Calculated properties

| formula | system | method | remark | non-dissociative adsorption energy (negative if bound) [eV] |
|---|---|---|---|---|
| amorphous SiO₂ with 4.1 OH/nm² | tris(acetylacetonato)ruthenium adsorbed on a full inhibitor layer of (dimethylamino)trimethylsilane (bound by SiMe3(NMe2) + H* → SiC3H9* + C2H7N; 2.8 per nm²), less one molecule per cell,, lateral cell area: 1.45 nm² | optB88-vdW//r2SCAN+rVV10 | not checked against measurements; crowded by its periodic images; one patch of a glass that a learned potential made; the slab has a lower form | -1.18 |